{"compound": "model Ru native oxide: disordered RuO2 overlayer on Ru(0001), 3.8 OH per nm²", "system": "tetrakis(dimethylamido)hafnium adsorbed on a full inhibitor layer of acetylacetone (enol) (bound by Hacac + OH* → C5H7O2* + H2O; 2.5 per nm²), less one molecule per cell,, 1.57 nm² surface unit cell", "method": "r²SCAN+rVV10", "remark": "one patch of a glass that a learned potential made", "shortest distance from the molecule's N to the surface's H [Å]": 1.97, "vertical position of the precursor's Hf atom relative to the topmost non-hydrogen atom of the unperturbed layer, positive above [Å]": -0.5, "net Bader charge of the adsorbed molecule [e]": 0.11}
{"compound": "θ-TaN(0001) terminated by a full layer of NH at the next N sites", "system": "(dimethylamino)trimethylsilane adsorbed, 0.89 nm² surface unit cell", "method": "r²SCAN+rVV10", "remark": "a structure isn't fully relaxed", "shortest distance from the molecule's N to the surface's H [Å]": 2.22, "net Bader charge of the adsorbed molecule [e]": 0.00}